First-principles data

Within rev-vdW-DF2, the reaction AlH3(N(CH3)3)* → AlH2(N(CH3)3)* + H* on Mo(110) precovered with 2.3 acac per nm² (1.75 nm² cell, acac: acetylacetonate) (remark: this method missed its lab check on clean surfaces' barriers; the layer has a lower arrangement that the search missed; the clean surface's cell may differ in width) is found to have a TS energy shift, covered minus clean surface, gas-referenced of 0.60 eV.

Within optB88-vdW//rev-vdW-DF2, the step HCOOH* → HCOO* + H* on DMPD-precovered Ru(10-15) (1.2 DMPD/nm²) (1.69 nm² cell, dmpd: 2,4-dimethylpentadienyl) (remark: the same calculation in rev-vdW-DF2 missed its lab check on clean surfaces' barriers; the clean surface's cell may differ in width) is found to have a TS energy shift, covered minus clean surface, gas-referenced of -0.06 eV.